The etch step (*O)2SiF2 + HF(g) + HF(g) → (*O)SiF3 + *OH + HF(g) (HF breaking the Si-O back bond, with a second HF as the proton's relay; once the site has reacted with 2 HF) on adsorbate-free α-quartz SiO2(0001) terminated by siloxane bridges (1.44 nm² cell) was studied in HSE06-D3(BJ)//r2SCAN+rVV10 with a CCSD(T) cluster correction (remark: not checked against measurements; a better way to the gas may need less), where its desorption energy of the gaseous product equals 0.30 eV.